DFT results

When LiBaPd in P4/nmm is calculated with r2SCAN, the formation energy is -0.40 eV per atom.